Computed values

crystal & system & method & remark & result \\
\hline
Ge(111):H (1 H per top Ge) & etch step (*Ge)GeHF2 + HCl(g) → *GeH + GeHClF2(g) (HCl breaking the last Ge-Ge back bond), supercell cross-section 1.25 nm² & r2SCAN+rVV10 & not checked against measurements & adsorption energy E_ads before reaction (negative = exothermic) -0.27 eV; overall reaction energy (isolated reactants to isolated products) -0.01 eV; energy of the adsorbed products relative to the separated reactants -0.20 eV; energy required to desorb the volatile reaction product 0.19 eV \\
ZrF₄ (β polymorph), (100) surface & ligand transfer F* + CH3OH → OCH3* + HF, which hands OCH3 to a top Zr atom (originally bonded to 6 F), 1.54 nm^2 surface supercell & RPBE//r2SCAN+rVV10 & not checked against measurements & E_ads before reaction (negative = bound) -0.52 eV; overall reaction energy, separated reactants to separated products 0.14 eV; reaction energy before product desorption, relative to the separated reactants 0.46 eV; reaction energy of the product desorption step -0.32 eV \\